Compound  Space group  Case  Method  Result
hexagonal-diamond Ge(10-11) surface  P6_3/mmc  17.1 Å slab, dangling bonds saturated with H  PBE  surface formation energy with respect to the bulk and H2 molecules 0.406 J m-2
InAlSc2Y2N6  C2  -  PBE0  computed VBM–CBM gap 2.92 eV